First-principles data

formula & case & method & remark & result \\
\hline
the aqueous equilibrium [Zn(NO3)(H2O)5]⁺ ⇌ [Zn(NO3)(OH)(H2O)3] + H2O + H⁺ & ligand, in any protonation state: nitrate & ωB97M-V/SMD//B3LYP-D4 with no outer waters and a literature proton hydration energy & this method missed its lab check; the method's mean absolute error on like measurements is 4.1 log units & pKa at 25 °C 6.4; standard Gibbs energy of reaction at 25 °C 36.7 kJ/mol \\
the aqueous equilibrium [Cu(OH)2(H2O)3] ⇌ [Cu(OH)3(H2O)2]⁻ + H⁺ & - & r2SCAN-D4/SMD//B3LYP-D4 with 12 explicit outer waters & the same calculation in ωB97M-V/SMD missed its lab check; the method's mean absolute error on like measurements is 2.6 log units & pKa at 25 °C 7.8 \\
acid dissociation [Cu(CH$_2$N$_5$)(H$_2$O)$_5$]⁺(aq) ⇌ [Cu(CH$_2$N$_5$)(OH)(H$_2$O)$_3$](aq) + H$_2$O + H⁺(aq) & ligand, in any protonation state: 5-aminotetrazolate & r2SCAN-D4/SMD//B3LYP-D4 with no outer waters and a literature proton hydration energy & the same calculation in ωB97M-V/SMD missed its lab check; the method's mean absolute error on like measurements is 4.0 log units & pKa at 25 °C 4.8 \\
acid dissociation [Al(HO$_2$)(H$_2$O)$_5$]²⁺ ⇌ [Al(HO$_2$)(OH)(H$_2$O)$_4$]⁺ + H⁺ in water & ligand, in any protonation state: peroxide & r2SCAN-D4/SMD//B3LYP-D4 with 12 explicit outer waters & the same calculation in ωB97M-V/SMD missed its lab check; the method's mean absolute error on like measurements is 2.6 log units & pKa at 25 °C 4.2 \\
reaction [Ge(H$_3$SiO$_4$)(OH)$_3$] + H$_2$O ⇌ [Ge(H$_3$SiO$_4$)(OH)$_4$]⁻ + H⁺ in aqueous solution & ligand, in any protonation state: silicate & ωB97M-V/SMD//B3LYP-D4 with 12 explicit outer waters plus a DLPNO-CCSD(T) correction found without them & the same calculation in ωB97M-V/SMD missed its lab check; the method's mean absolute error on like measurements is 1.9 log units & pKa at 25 °C 11.0 \\
the aqueous equilibrium [WO2(C2H4NO2)(OH)2]⁻ ⇌ [WO3(C2H4NO2)(OH)]²⁻ + H⁺ & ligand, in any protonation state: glycinate & PBE0-D3(BJ)/SMD//B3LYP-D4 with no outer waters and a literature proton hydration energy & the same calculation in ωB97M-V/SMD missed its lab check; the method's mean absolute error on like measurements is 4.1 log units & pKa at 25 °C 14.6 \\
[WOF$_5$]⁻ + H$_2$O = [WOF$_5$(OH)]²⁻ + H⁺ (aqueous) & - & r2SCAN-D4/SMD//B3LYP-D4 with 12 explicit outer waters & the same calculation in ωB97M-V/SMD missed its lab check; the method's mean absolute error on like measurements is 2.6 log units & pKa at 25 °C 5.7 \\
formation of [Sn(OH)(H$_2$O)$_3$]⁺(aq) from [Sn(H$_2$O)$_5$]²⁺(aq) with release of H⁺ and H$_2$O into solution & - & r2SCAN-D4/SMD//B3LYP-D4 with no outer waters and a literature proton hydration energy & the same calculation in ωB97M-V/SMD missed its lab check; the method's mean absolute error on like measurements is 4.0 log units & pKa at 25 °C -1.1 \\